GGA-PBEsol predicts that monoclinic Ba2Pt2Au2BiAsSn2 [Pm, monoclinic] has a calculated energy band gap of 0.00 eV.
HSE predicts that rhombohedral ZnCd3Se4 [R3m, rhombohedral] has a calculated energy band gap of 1.55 eV.